DFT (r2SCAN) predicts that an O atom (bonded to 3 In and 1 Zn at 1.94 to 2.35 Å) (the lower in coupling of 2 such) in amorphous In-Zn oxide (In:Zn = 2:1) (defect-free, quenched sample 3) (remark: such values missed their lab check; a learned potential made the glass) has a ¹⁷O quadrupolar coupling constant C_Q of 0.55 MHz and an asymmetry ηQ of the quadrupole coupling tensor of 0.71.

DFT (r2SCAN) gives an O atom (bonded to 1 In, 1 Ga and 1 Zn; 2.76 Å from the defect) at an O vacancy with one H 3.6 Å away (charge -1; as H on metal; the missing O was bonded to 2 In and 1 Ga; the metals nearest to the vacant site are Zn at 1.5 Å, In at 1.9 Å, Zn at 2.1 Å, Zn at 2.6 Å and Ga at 3.0 Å) in amorphous InGaZnO4 cooled from the melt at 270 K/ps (remark: such values missed their lab check; a learned potential made the glass; metals trap two of the electrons, and in HSE06 such forms are almost never as stable as charge +1; includes a lasting rearrangement of the glass) a ¹⁷O quadrupolar coupling constant C_Q of 6.18 MHz and an asymmetry ηQ of the quadrupole coupling tensor of 0.07.

HSE06 on r²SCAN geometries gives an O atom (of a hydroxyl; neighbours Ga at 1.84 Å (which has 4 O), Ga at 1.95 Å (5 O); H at 0.977 Å; 0.98 Å from the defect) at interstitial H (charge +1; as a hydroxyl; nearest metals Ga at 2.4 Å, Ga at 2.4 Å, Ga at 2.8 Å, Zn at 2.9 Å and Ga at 3.0 Å) in amorphous Ga-Zn oxide (Ga:Zn = 5:1) (remark: such values missed their lab check; a learned potential made the glass) a ¹⁷O quadrupolar coupling constant C_Q of 7.75 MHz and an asymmetry ηQ of the quadrupole coupling tensor of 0.64.

LAK on r²SCAN geometries predicts that an O atom (bonded to 2 Ga and 1 Zn; to 1 Ga and 2 Zn without the defect; 3.74 Å from the defect) at interstitial H (charge -1; as a hydroxyl; nearest metals Zn at 2.4 Å, Ga at 2.5 Å, Ga at 2.6 Å, Zn at 2.7 Å and Ga at 3.0 Å) in amorphous Ga-Zn mixed oxide with a molar Ga-to-Zn ratio of 1:1 (remark: such values missed their lab check; a learned potential made the glass; metals trap two of the electrons; includes a lasting rearrangement of the glass) has a ¹⁷O quadrupolar coupling constant C_Q of 2.99 MHz.

DFT (r2SCAN) predicts that an O atom (bonded to 3 Ga and 1 Zn at 1.88 to 2.15 Å) in amorphous In-Ga-Zn oxide (In:Ga:Zn = 1:4:1) (defect-free, quenched sample 8) (remark: such values missed their lab check; a learned potential made the glass) has a ¹⁷O quadrupolar coupling constant C_Q of -3.83 MHz and an asymmetry ηQ of the quadrupole coupling tensor of 0.46.

HSE06 on r²SCAN geometries gives an O atom (bonded to 1 In and 2 Ga; 3.34 Å from the defect) at an O vacancy holding two H (charge +2; as one H on metal and a hydroxyl; the missing O was bonded to 3 Ga; nearest metals Ga at 1.8 Å, Ga at 2.3 Å, Ga at 2.7 Å, Ga at 3.0 Å and Ga at 3.0 Å) in amorphous In-Ga oxide (In:Ga = 1:2) (remark: such values missed their lab check; a learned potential made the glass) a ¹⁷O quadrupolar coupling constant C_Q of 5.52 MHz.

HSE06 on r²SCAN geometries predicts that an O atom (bonded to 3 Ga at 1.86 to 1.90 Å) (the lower in coupling of 2 such) in Ga2O3 in the amorphous state (defect-free, quenched sample 8) (remark: such values missed their lab check; a learned potential made the glass) has a ¹⁷O quadrupolar coupling constant C_Q of 5.54 MHz.

DFT (r2SCAN) predicts that an O atom (bonded to 1 In, 1 Ga and 1 Zn at 1.89 to 2.09 Å) in amorphous indium gallium zinc oxide with an atomic ratio of In:Ga:Zn = 3:2:1 (defect-free, quenched sample 5) (remark: such values missed their lab check; a learned potential made the glass) has a ¹⁷O quadrupolar coupling constant C_Q of 5.42 MHz and an asymmetry ηQ of the quadrupole coupling tensor of 0.48.

DFT (r2SCAN) gives an O atom (bonded to 1 Ga and 3 Zn; 2.73 Å from the defect) at interstitial H (charge +1; as a hydroxyl; nearest metals Zn at 2.4 Å, Ga at 2.4 Å, In at 2.4 Å, Zn at 2.6 Å and In at 2.7 Å) in amorphous indium gallium zinc oxide with an atomic ratio of In:Ga:Zn = 2:1:3 (remark: such values missed their lab check; a learned potential made the glass; includes a lasting rearrangement of the glass) a ¹⁷O quadrupolar coupling constant C_Q of 2.45 MHz and an asymmetry ηQ of the quadrupole coupling tensor of 0.88.

DFT (r2SCAN) predicts that an O atom (bonded to 1 In and 3 Ga at 1.86 to 2.60 Å) in amorphous In-Ga oxide (In:Ga = 1:5) (defect-free, quenched sample 3) (remark: such values missed their lab check; a learned potential made the glass; the sign means little, as η is near 1) has a ¹⁷O quadrupolar coupling constant C_Q of 3.42 MHz and an asymmetry ηQ of the quadrupole coupling tensor of 0.91.

HSE06 on r²SCAN geometries predicts that an O atom (bonded to 2 Ga and 1 Zn at 1.82 to 1.89 Å) in amorphous Ga-Zn mixed oxide with a molar Ga-to-Zn ratio of 2:1 (defect-free, quenched sample 4) (remark: such values missed their lab check; a learned potential made the glass) has a ¹⁷O quadrupolar coupling constant C_Q of 5.85 MHz.

DFT (r2SCAN) predicts that an O atom (bonded to 1 Ga and 3 Zn; 2.97 Å from the defect) at an O vacancy holding one H (charge +1; as H on metal; the missing O was bonded to 1 Ga and 3 Zn; nearest metals Zn at 1.8 Å, Zn at 1.9 Å, Zn at 2.8 Å, Ga at 3.0 Å and Zn at 3.2 Å) in amorphous Ga-Zn oxide (Ga:Zn = 1:2) (remark: such values missed their lab check; a learned potential made the glass; includes a lasting rearrangement of the glass) has a ¹⁷O quadrupolar coupling constant C_Q of -3.69 MHz and an asymmetry ηQ of the quadrupole coupling tensor of 0.83.